DFT (LDA) predicts that tetragonal Ba2STe [P4/mmm] has an average volume per atom of 36.3 A^3/atom.

SevenNet-l3i5 (machine-learned potential) gives rhombohedral Mg5SSe3Te [R3m] a ΔH_f of -1.19 eV/atom.

BEEF-vdW predicts that orthorhombic CsRb3AuBr3 [Amm2] has a ΔH_f of -1.60 eV/atom.

EAM (force field) gives tetragonal Ti5MoCo4 [P4/mmm] (biaxial ε_∥ = -1.5%, (110) plane) an average volume per atom of 14.5 A^3/atom.

r²SCAN+SOC predicts that MgWRh2 [P4/mmm] (+4.5% biaxial strain in the (100) plane, other dimensions held) has a DOS within ~0.2 eV of E_F of 0.670 states/eV per atom, a ⟨v_F⟩ of 4.653 10⁵ m/s, an energy difference ΔE with respect to the unstrained lattice of 64.82 meV atom⁻¹ and a ⟨σ_∥⟩ (tension positive) of 13.69 GPa.

DFT-PBEsol gives monoclinic Ca3Nb2O8 [C2/m] an average volume per atom of 14.8 A^3/atom.

PET-OMAD-S (machine-learned potential) gives kesterite Cu2ZnSnSe4 [I-4] (-2% uniaxial strain along [001]) an energy difference ΔE with respect to the unstrained lattice of 1.056 meV atom⁻¹ and a uniaxial stress σ (positive in tension) of -0.726 GPa.

HSE06+D3 predicts that HfSeH2 [R-3m] has a calculated bandgap of 1.28 eV.

HISS gives LaCuTe [P4/nmm] (on the lattice of LaAuTe) a DOS within ~0.2 eV of E_F of 0.133 states/eV per atom.

DFT-HSE06 predicts that monoclinic In2Ga2AsSbP2 [Pm] has an average volume per atom of 25.7 A^3/atom.

DFT-HSE06 gives ScInN2 [P4mm] an average volume per atom of 11.9 A^3/atom.

DFT-HSE06 gives Cu3Au-type MnNi3 (biaxial ε_∥ = +0.8%, (001) plane) (remark: without LO-TO splitting) a highest Γ-point phonon frequency of 290 cm-1.

DFT-PBEsol predicts that Zn3Al2S5Se [R3] (-1% biaxial strain in the (0001) plane) has an energy difference ΔE with respect to the unstrained lattice of 1.305 meV atom⁻¹ and a ⟨σ_∥⟩ (tension positive) of -1.022 GPa.

rigid-ion Morse (force field) predicts that monoclinic Ba2Sr3CaO6 [C2/m] (remark: doubtful: the cell and its end members may not have kept one structure) has a ΔE_mix vs. P4/mmm SrCaO2 and P4/mmm BaSrO2 of -1.299 meV atom⁻¹.

DFT (LDA) gives VPb2I6 [C2/m] a max. atomic spin moment m_s of 2.508 μB and a directional harmonic mean hole mass ⟨1/m_h*⟩⁻¹ of 1.144 mₑ.

DFT-PBEsol gives orthorhombic KO8 [F222] an average volume per atom of 15.2 A^3/atom.

DFT-HSE06 predicts that orthorhombic Al3B2As5 [Imm2] has a lowest q = 0 optical phonon frequency ν_opt (minus sign if imaginary) of 81.53 cm-1.

DD-r²SCANH predicts that Cd2SSe [P3m1] has a calculated smallest valence-to-conduction band gap at the same k-point of 1.954 eV.

DFT-HSE06 gives monoclinic Mg3BiClI2 [Pm] a ΔH_f of -0.98 eV/atom.

TASK predicts that trigonal RbPbTlBr6 [P312] (biaxial ε_∥ = +0.75%, (11-20) plane) has a calculated bandgap of 2.01 eV.

r²SCAN+D3(BJ)-ATM+SOC predicts that tetragonal RbI2 [I4/mmm] has a calculated bandgap of 1.53 eV.

SOGGA predicts that KNaZn2Sb2 [P-3m1] has an electron band mass of 0.07 mₑ.

DFT-PBEsol predicts that ZrSn2C3 [Imm2] has a directional harmonic mean hole mass ⟨1/m_h*⟩⁻¹ of 0.593 mₑ, a G_VRH of 50.81 GPa, an aggregate Young's modulus Y (VRH) of 135.6 GPa, a Poisson's ratio ν_H in the Hill approximation of 0.334 and a polycrystalline longitudinal elastic wave velocity v_l of 5.706 km s⁻¹.

DFT (LDA) gives monoclinic Mo2SeTe3 [Pm] (uniaxial strain ε = -3% along [100]) an average volume per atom of 23.6 A^3/atom.

optB88-vdW gives trigonal SnZrSSe3 [P3m1] an average volume per atom of 25.8 A^3/atom.

DFT (LDA) predicts that tetragonal Cs2SbOF5 [I4mm] has a ΔH_f of -2.49 eV/atom.

DFT-PBEsol gives rhombohedral SrMgC2O6 [R-3] a G_VRH of 36.41 GPa, an aggregate Young's modulus Y (VRH) of 95.76 GPa, an elastic constant C11 of 187.2 GPa, an elastic constant C12 of 67.66 GPa and an elastic constant C13 of 56.87 GPa.

DFT-PBEsol predicts that tetragonal MnPd8 [I4/mmm] has a DOS within ~0.2 eV of E_F of 1.390 states/eV per atom, a near-E_F spin polarization of 13.74 %, a G_VRH of 63.77 GPa, an aggregate Young's modulus Y (VRH) of 172.3 GPa, an elastic constant C11 of 300.1 GPa and an elastic constant C12 of 107.8 GPa.

DFT-r2SCAN gives trigonal CsLiAg2Te2 [P-3m1] an average volume per atom of 29.7 A^3/atom.

DFT-PBEsol gives trigonal Ta2Ti3C2N3 [P3m1] a ΔH_f of -0.99 eV/atom.

DFT-PBEsol gives orthorhombic CdBe3S3Se [Pmm2] (remark: without LO-TO splitting) a highest Γ-point phonon frequency of 610 cm-1.

r²SCAN+D3(BJ)+SOC predicts that Mg7In [Fm-3m] has an average volume per atom of 22.0 A^3/atom.